Calculated properties

crystal	case	theory	remark	result
SiO2 on Si(110)	Si atom (bonded to 1 H at 1.49 Å and 3 Si at 2.35 to 2.38 Å; 4.2 Å from the defect's centre; 0.9 Å into the Si from the interface) at interstitial H (charge +1; 0.1 Å into the amorphous SiO2 from the interface) in a stack	r2SCAN ΔSCF on HSE06 geometries	atoms' shifts narrowly missed their lab check; one small model of the interface; atoms move off their sites; the frozen core made Si's shifts 12% too large in test molecules	Si 2p binding energy shift with respect to the same atom without the defect 0.41 eV
nitrided SiO2 on the (0001) and (000-1) faces of 4H-SiC	Si atom (bonded to 4 O at 1.59 to 1.66 Å; 2.4 Å from the defect's centre; 3.1 Å into the amorphous SiO2 from the interface at the C face (000-1) of 4H-SiC) at an O vacancy (charge +1; spin moment 1 μB; 5.4 Å into the amorphous SiO2 from the interface at the C face (000-1) of 4H-SiC) in a stack	r2SCAN ΔSCF on HSE06 geometries	atoms' shifts narrowly missed their lab check; one small model of the interface; the mean of any spin-split line; the carrier is trapped on other atoms nearby; the frozen core made Si's shifts 12% too large in test molecules; includes this model's interface dipole	Si 2p XPS chemical shift from the mean binding energy in the defect-free 4H-SiC interior 2.70 eV